GGA-PBEsol run on BeZn₃Se₄ (P4̄3m), antimony at the selenium position, 1 out of 16 finished: theoretical widest band gap in the vicinity of the Fermi level = 1.370 eV, theoretical energy gap between occupied and unoccupied states = 0.000 eV
r²SCAN run on M′-type SmTaO₄ finished: theoretical widest band gap in the vicinity of the Fermi level = 2.143 eV, theoretical energy gap between occupied and unoccupied states = 1.012 eV; vs measured: SmTaO4 (C2/c): optical gap = 3.68 eV (diffuse reflectance)
DD-RSH-CAM run on KGeCl₃ (P1̄), neutral germanium self-interstitial, 30-atom supercell finished: theoretical widest band gap in the vicinity of the Fermi level = 4.151 eV, theoretical energy gap between occupied and unoccupied states = 4.151 eV
PBEsol0 run on ordered PbHf₀.₅Ti₀.₅O₃ (Cm), neutral oxygen monovacancy (site 2 of 4), 30-atom supercell (remark: doubtful) finished: theoretical widest band gap in the vicinity of the Fermi level = 2.217 eV
MS2 run on Hf4S3Se5 (Pm), neutral Hf vacancy (site 1 of 4), 24-atom cell (remark: doubtful: the cell, or its vacuum, may be too small for this result) finished: theoretical widest band gap in the vicinity of the Fermi level = 0.645 eV, theoretical energy gap between occupied and unoccupied states = 0.134 eV
HLE17 run on ordered Zr₀.₅Ti₀.₅GeO₄ (Cm), neutral germanium monovacancy (6-fold site), 36-atom supercell (remark: doubtful) finished: theoretical widest band gap in the vicinity of the Fermi level = 1.222 eV, theoretical energy gap between occupied and unoccupied states = 0.030 eV
LDA run on ordered ZnS₀.₁₂₅Se₀.₈₇₅ (P1), neutral selenium monovacancy (site 1 of 5), 32-atom supercell finished: theoretical widest band gap in the vicinity of the Fermi level = 1.568 eV, theoretical energy gap between occupied and unoccupied states = 1.568 eV
MS1 run on Li₆UO₆ (R3̄m) finished: theoretical widest band gap in the vicinity of the Fermi level = 2.382 eV, theoretical energy gap between occupied and unoccupied states = 2.382 eV
r²SCAN run on Li2YScSe4 (P2/m), neutral Li-on-Y antisite, 32-atom cell finished: theoretical widest band gap in the vicinity of the Fermi level = 1.787 eV, theoretical energy gap between occupied and unoccupied states = 0.000 eV
HSE run on SrP₄ (P1̄), calcium at the strontium position, 1 out of 6 finished: theoretical widest band gap in the vicinity of the Fermi level = 0.946 eV, theoretical energy gap between occupied and unoccupied states = 0.946 eV
r2SCAN+rVV10 run on Ga4Al3N7 (Cm), Mn substituting for Al (site 2 of 3), 16.7% Mn (remark: doubtful) finished: theoretical widest band gap in the vicinity of the Fermi level = 1.285 eV
LDA+U run on wolframite-type MgWO4 (P2/c), Cu substituting for Mg, 25% Cu finished: theoretical widest band gap in the vicinity of the Fermi level = 1.373 eV, theoretical energy gap between occupied and unoccupied states = 1.373 eV; vs measured: undoped MgWO4 (wolframite, P2/c): band gap = 4.06 eV (direct, optical absorption)